| compound | symmetry | functional | remark | formation energy [eV/atom] |
|---|---|---|---|---|
| HgMn3S2Te2 | R3m | r2SCAN meta-GGA | doubtful: it includes the strain energy of another functional's geometry | -0.6 |